At the r2SCAN level, the (10-10) surface plane of hexagonal Dy3CoGaSe7 (space group P63) (terminated by half a plane of Co, with Se, Se, Se, Dy, Dy, Se, GaSe, Dy, Se, Se, Se, Se, Dy, GaSe, Se, Dy, Dy, Se, Se, Se and 2 Co beneath) (remark: 4f moments left out) shows a magnetization integrated within the sphere around each topmost Co atom of 2.18 Bohr magnetons.

At the r2SCAN level, the (11-20) surface of V3AsTe3 (space group P63/m) (ending in Te over Te, VTe and V) shows a magnetization integrated within the sphere around each topmost V atom of 1.80 Bohr magnetons.